Simulation summary

r2SCAN molecular dynamics gives the recoil ejection of NH4 from the surface of aminated monoclinic HfO2(001), with 3.8 bridging NH2 and 3.8 bridging OH per nm², then modified (added HCl: 5.7 per nm²) (kick along the outward normal to the group NH4 as a whole, which has no covalent bonds to the surface and whose N lies 0.54 Å below the highest atom, 1.06 nm² cell at 0 K, one trajectory after a recoil of 1.122 eV) (remark: may be off, as the trajectory didn't conserve energy well) a change in potential energy ΔU at t = 14.8 fs of 0.13 eV, a change in potential energy ΔU at t = 31.3 fs of 0.30 eV, a change in potential energy ΔU at t = 50.8 fs of 0.48 eV, a change in potential energy ΔU at t = 74.8 fs of 0.56 eV, a change in potential energy ΔU at t = 104.8 fs of 0.74 eV and a change in potential energy ΔU at t = 136.3 fs of 0.79 eV.
BEEF-vdW on rescaled rev-vdW-DF2 geometries gives H in place of one Si atom 0.5 Å below the Si/Ti-terminated C54-TiSi2(131) surface (axes a < b < c, H sits at the side of the vacancy, whose formation is included) (remark: the same calculation in rev-vdW-DF2 missed its lab check on pure metals) a H-for-Si substitution energy vs. ½ H$_{2}$(g) and bulk Si of 1.34 eV and a ΔE$_{seg}$ (this site minus the equivalent site at 4.6 Å depth) of -1.02 eV.